DFT results

## freestanding (011)-oriented antipolar Pbca Hf0.5Zr0.5O2 thin film with a thickness of 8 cation layers, indices defined for lattice constants 10.0, 5.2, 5.1 Å, hafnium and zirconium occupying alternate planes, nothing adsorbed
r2SCAN+rVV10 results
remark: not checked against measurements
surface formation energy (mean of both faces): 2.1 J/m2
energy with respect to the bulk monoclinic (P21/c) phase: 609.5 meV per cation
energy of the parent bulk crystal relative to the bulk monoclinic (P21/c) phase: 21.6 meV per cation
unsigned vacuum potential jump ΔV_vac between opposite faces: 0.05 eV

## free-standing ZrO2 slab (parent phase: monoclinic P21/c, orientation: (010), cation layers: 2), no adsorbates
r2SCAN on r2SCAN+rVV10 geometries results
remark: not checked against measurements; it may have no barrier to the lower form; only metastable
surface formation energy (mean of both faces): 2.1 J/m2
energy with respect to the bulk monoclinic (P21/c) phase: 1753.3 meV per cation
unsigned vacuum potential jump ΔV_vac between opposite faces: 0.04 eV

## freestanding (100)-oriented HfO2 thin film 6 cation layers thick, cut from the ferroelectric orthorhombic Pca2_1 phase, polar c axis, 1 O replaced with F (2 F per O) on each face of a 25 Å² surface cell
one-shot HSE06 on r2SCAN+rVV10 orbitals and geometries results
remark: not checked against measurements
surface formation energy (mean of both faces, relative to the crystal and free HF and H2O at 0 K): 0.0 J/m2
total energy referenced to the monoclinic (P21/c) bulk crystal and isolated HF and H2O at T = 0 K: 69.9 meV per cation
energy of the parent bulk crystal relative to the bulk monoclinic (P21/c) phase: 71.9 meV per cation
reaction energy relative to the bare film per O replaced by 2 F, consuming HF and releasing H2O (negative if favorable): -2.426 eV
ionization energy shift with respect to the bare film (referenced to the bulk band edge, average of both faces): 0.25 eV